Calculations on a neutral vacant magnesium site (8-fold site) in Mg6IrBi2 intermetallic in P31m, No. 157 (27 atoms per supercell, pure elements as reference) with mBEEF (remark: doubtful: it includes the strain energy of another functional's geometry) yield a ΔEf of 1.35 eV.
Calculations on a neutral vacant selenium site (next to 3 Bi) in a sheet of BiAsSe3 (45 atoms per supercell, pure elements as reference) with HSE06 (remark: doubtful: it includes the strain energy of another functional's geometry) yield a ΔEf of 1.17 eV.
Calculations on a neutral zirconium-on-iridium antisite defect (4-fold site) in Zr2Ir3PtSi4 (zirconium iridium platinum silicide) in P-4m2, No. 115 (40 atoms per supercell, pure elements as reference) with PBEsol yield a ΔEf of 1.36 eV.
Calculations on a neutral Zn vacancy (next to 3 S and 1 Te) in HgZn3STe3 in P3m1 (32-atom cell, from the pure elements) with r2SCAN+SOC (remark: doubtful: it includes the strain energy of another functional's geometry) yield a ΔEf of 1.86 eV.
With PET-OMAD-S (machine-learned potential), we obtain for a neutral selenium-on-sulfur antisite defect in Pb3CdSSe3 in P1, No. 1 (32 atoms per supercell, pure elements as reference) a ΔEf of 0.04 eV.
With AM05, we obtain for a neutral Al vacancy (next to 10 Al and 2 Cr) in CrAl7 in Fm-3m (32-atom cell, Al-rich) (remark: doubtful: it includes the strain energy of another functional's geometry) a ΔEf of 1.21 eV.
Calculations on a neutral hydrogen interstitial in MgY2Sn9 intermetallic in P4/mmm, No. 123 (24 atoms per supercell, pure elements as reference) with BEEF-vdW (remark: doubtful: it includes the strain energy of another functional's geometry) yield a ΔEf of 0.90 eV.
Calculations on a neutral oxygen interstitial in HfZr2N (hafnium zirconium nitride) in Immm, No. 71 (36 atoms per supercell, pure elements as reference) with r2SCAN yield a ΔEf of -5.42 eV.
With PET-OMat-S (machine-learned potential), we obtain for a neutral tin-on-bismuth antisite defect in La3Sn4Bi intermetallic in I4/mcm, No. 140 (32 atoms per supercell, pure elements as reference) a ΔEf of 0.24 eV.
Calculations on a neutral molybdenum-on-tungsten antisite defect (next to 6 Se) in W3MoSe6Te2 in Imm2, No. 44 (24 atoms per supercell, pure elements as reference) with PBEsol (remark: doubtful: it includes the strain energy of another functional's geometry) yield a ΔEf of -0.36 eV.
Calculations on a neutral Sn vacancy (next to 2 Ge and 2 Si) in Si5Ge3Sn2 in Imm2 (30-atom cell, from the pure elements) with rMS-RPBEl (remark: doubtful: it includes the strain energy of another functional's geometry) yield a ΔEf of 2.32 eV.
Calculations on a neutral vacant strontium site (site 1 of 2) in Sr5Cu2O8 (strontium copper oxide) in I4/mmm, No. 139 (45 atoms per supercell, pure elements as reference) with r2SCAN+D4 yield a ΔEf of 7.03 eV.
Calculations on a neutral Cl interstitial in RbCaVCl6 in P312 (27-atom cell, from the pure elements) with PBEsol yield a ΔEf of -0.59 eV.
Calculations on a neutral O vacancy (next to 3 Sc and 1 Zn) in Sc4CdZnO8 in F-43m (28-atom cell, from the pure elements) with HSE06 yield a ΔEf of 5.80 eV.
With BEEF-vdW, we obtain for a neutral Pd vacancy in Ti4Nb3Pd in Pmmm (32-atom cell, from the pure elements) (remark: doubtful: it includes the strain energy of another functional's geometry) a ΔEf of 3.01 eV.
With MACE-MPA-0 (machine-learned potential), we obtain for a neutral vacant silicon site (site 6 of 9) in ordered Ge0.5Si4.5C in Pmm2, No. 25 (48 atoms per supercell, pure elements as reference) (remark: doubtful: it relaxed to a cell whose proportions differ from the given one's by over 8%) a ΔEf of 0.94 eV.